crystal; case; theory; remark; work function of the uncoated surface [eV]
bare (111)-oriented copper surface; ordered monolayer of the phosphonic acid C18H39O3P (R-PO(OH)2 → RPO3* + H2, R = octadecyl), 5.21 molecules per square nanometre, with 2 in the computational cell; r²SCAN+rVV10 on rev-vdW-DF2 geometries; not checked against measurements; 4.95